Simulation summary

SiO2 on pseudomorphic Si0.75Ge0.25(001) with the in-plane lattice constant of Si, Si dangling bond (backed by two Si and one Ge, a model of the Pb1 centre) with As in place of the Si near the interface, 1.0 Å from interface 1 on the Si0.75Ge0.25 side
functional: DFT-HSE06
remark: one site in one model; shallow levels aren't counted
stable charge across the gap of Si0.75Ge0.25: 0.00 e